Calculated properties

[GGA-PBEsol] α-cristobalite SiO2(101) with a single-silanol density of 4.9 nm⁻², band of the Si-O stretch of OH bonded to Hf and Si (mixed with the motion of the slab's own bonds; one mode per cell) at the reacting site before the step O-HfCl3* + NH3 → O-HfCl2(NH2)* + HCl (earlier: HfCl4 binds at O-H and loses Cl as HCl), computational cell 1.6 nm² in area (remark: not checked against measurements; less sure, as it couples to atoms that were held): infrared intensity I⊥ (per cell, field perpendicular to the surface plane) = 46 km/mol
[GGA-PBEsol] Si(100)-(2×1) with coadsorbed OH and H (one pair per dimer, all OH along one edge of the dimer row), band of the Si-O stretch of OH bonded to Hf and Si (one mode per cell) at the reacting site after the step O-H* + HfCl4 → O-HfCl3* + HCl, computational cell 1.2 nm² in area (remark: not checked against measurements; the product may have lower forms; rough, from few k-points): infrared intensity per cell, sum of the two in-plane polarizations = 150 km/mol
[GGA-PBEsol] amorphous Si2N2O surface carrying 1.7 × 10¹⁴ NH2, 3.4 × 10¹⁴ OH and 3.4 × 10¹⁴ NH per cm², band of the O-H stretch of OH bonded to Si (the lower in wavenumber of 2 such; one mode per cell), computational cell 1.2 nm² in area (remark: not checked against measurements; one small patch, and a learned potential made the glass): infrared intensity I⊥ (per cell, field perpendicular to the surface plane) = 13 km/mol
[GGA-PBEsol] β-Si3N4(0001) with 6.0 NH2 and 6.0 NH per nm², band of the rock of CH3 bonded to N (the 4th highest in wavenumber of 4 such; one mode per cell) at the reacting site after the step N-H* + SiMe3(NMe2) → N-SiMe2(NMe2)* + CH4, 1.5 nm² cell (remark: not checked against measurements; the product may have lower forms): infrared intensity I⊥ (per cell, field perpendicular to the surface plane) = 0.1 km/mol